DFT results

A (11-20)-oriented film of LiCrSe2 (about 7 Å thick ({110} on the underlying cubic axes), with Cu for the outermost Li) was studied in EV93, where its magnetic moment equals 0.75 μB/atom.
Within HSE06 hybrid DFT, a (101) slab of ZrGeO4 [I41/a, No. 88] (4.4 Å film) is found to have an ionization potential of 8.10 eV.
CoPt2Cu [R-3m, No. 166] was studied in BEEF-vdW, where its density of states within about 0.2 eV of the Fermi level equals 0.897 states/eV per atom, its mean Fermi velocity equals 4.111 10⁵ m/s, its spin polarisation near the Fermi level equals -58.91 % and its largest spin moment on one atom equals 1.911 μB.
Within GGA-PBEsol, HfSi6C7 [Imm2] is found to have a formation energy of -0.18 eV/atom.
Neutral As on the Al site in In3AlAs2Sb2 [Fmm2, No. 42] (32-atom cell) was studied in M05, where its calculated widest gap near the Fermi level equals 0.797 eV and its calculated gap between filled and empty levels equals 0.797 eV.
Within vdW-DF2, a neutral vacancy on the vanadium sublattice in Nb4VN5 [P-6m2, No. 187] (40-atom cell) is found to have a density of states within about 0.4 eV of the Fermi level of 0.296 states/eV per atom, a spin polarisation near the Fermi level of 17.75 %, a net spin moment of the cell of 1.484 μB and a largest spin moment on one atom of 0.453 μB.
Si5Ge2CSn2 [Cm, No. 8] was studied in r2SCAN meta-GGA, where its energy of mixing from Si5Ge3Sn2 and Si5C3Sn2 in the Cm structure equals 35.21 meV/atom.
Within SevenNet-l3i5 (machine-learned potential), a (11-20) slab of Ba2Zn2O2SeTe [P3m1, No. 156] (4.2 Å film) is found to have a surface energy of 0.33 J/m2.
Within PET-OMAD-S+D3(BJ) (machine-learned potential), K5RbBr6 [Cm, No. 8] is found to have a shear modulus (Hill average) of 7.46 GPa, a Young's modulus (Hill average) of 19.66 GPa, a highest zone-centre vibration of the computed cell of 157.3 cm⁻¹, an energy of mixing from RbBr and KBr in the R3m structure of 0.441 meV/atom, a Poisson's ratio (Hill average) of 0.318 and a longitudinal speed of sound in a polycrystal of 2.994 km/s.
Within SevenNet-l3i5+D3(BJ) (machine-learned potential), PdAg2F5 [C2/c, No. 15] is found to have a volume of 14.6 Å³/atom.
Within r2SCAN meta-GGA, BaAlGaO4 [P63, No. 173] is found to have a formation energy of -2.87 eV/atom.
Neutral Cr on the Sb site in CrMnSb2O8 [Cmmm, No. 65] (24-atom cell, from the pure elements) was studied in GGA-PBEsol (remark: not the ground state), where its formation energy equals -1.64 eV.